DFT results

Compound & Space group & Theory & Result \\
\hline
BaAl2O(BO3)2 & C2 & r²SCAN & formation energy -3.02 eV/atom \\
Li5BC2 & R-3m, No. 166 & r²SCAN & volume 9.0 Å^3/atom \\
barium arsenate & R-3m, No. 166 & DD-r2SCANH with spin-orbit coupling & lowest direct band-to-band transition energy minus band gap in DD-r2SCANH 0.21 eV \\
KNaTe & Pnma, No. 62 & r2SCAN+rVV10 & mass density 3.16 g/cc; formation energy ΔE_cp relative to the most competing phases -53 meV/atom; cohesive energy 2.73 eV/atom \\